Formula	Case	Theory	Remark	Reacting Mo-Cl distance at the transition state [angstrom]	Reacting Mo-W distance at the transition state [angstrom]	Reacting Cl-W distance at the transition state [angstrom]
clean tungsten (110) surface	reaction MoO2Cl2 → MoO2Cl* + Cl* at a full inhibitor layer of aniline (bound by aniline → C6H6N* + ½ H2; 2.0 per nm²), surface cell area 1.48 nm²	r2SCAN+rVV10	an unconfirmed saddle	2.94	2.53	2.53